Computed values

| Crystal | Symmetry | System | Theory | Density of states within about 0.2 eV of the Fermi energy [states/eV per atom] |
|---|---|---|---|---|
| Ru₂Co₂CuAl₃ | P2/m, monoclinic | +1.5% biaxial strain in the (001) plane | DFT-LDA | 1.021 |